wurtzite CdTe, neutral Cd self-interstitial, in the cadmium-rich limit, using a cell of 36 atoms by r2SCAN → formation energy 1.58 eV
SnGe4Si7 (space group P1), neutral Sn-on-Si antisite (site 1 of 7), pure-element reservoirs, 24-atom supercell by LDA (remark: doubtful: it includes the strain energy of another functional's geometry) → formation energy 0.38 eV